Computed values

DFT (r2SCAN) gives monoclinic intermetallic Ca6AgIn5 (P2/m) a nearest-neighbour bond length d(Ca–Ag) of 3.25 Å and a nearest-neighbour bond length d(Ca–In) of 3.27 Å.
DFT (r2SCAN) predicts that K4NaPu3O8 (R-3m) has a nearest-neighbour bond length d(Pu–O) of 2.27 Å, a nearest-neighbour bond length d(Na–O) of 2.50 Å and a nearest-neighbour bond length d(K–O) of 2.68 Å.